amorphous Ta53Al47 oxide
functional: r²SCAN+rVV10
remark: a learned potential made the glass
density: 6.063 g/cc
Young's modulus E: 115 GPa
average cation coordination: 5.15
average nearest-neighbor bond length: 1.897 Å
per-atom formation energy: -3.09 eV atom⁻¹

melt-quenched amorphous 49.3Al2O3–50.7SiO2 (mol%)
functional: a learned potential
density: 2.665 g/cc
atom density: 79.24 atoms/nm³
mean coordination of the cations: 4.26